According to MGGAC, a (0001) film of Sc3Zr (about 8 Å thick, with Y for the outermost Sc) has an E<sub>vac</sub> − E<sub>F</sub> of 4.02 eV.

At the r²SCAN+D3(BJ)-ATM level, the (100) face of Pt<sub>2</sub>AuGa<sub>2</sub> (space group No. 127) (film thickness 7.4 Å) shows an E<sub>vac</sub> − E<sub>F</sub> of 5.02 eV.